{"compound": "SrBi2O4", "space_group": "C2/m, no. 12", "system": "(100) plane strained biaxially by +1.5%", "method": "r²SCAN+D3(BJ)", "d_max from Bi to its first coordination shell [Å]": 2.299}